First-principles data

With GGA-PBEsol, we obtain for the (110) surface of NbVFe2 (space group P4/mmm) (7.9 Å film) (remark: doubtful) an E_vac − E_F of 4.61 eV.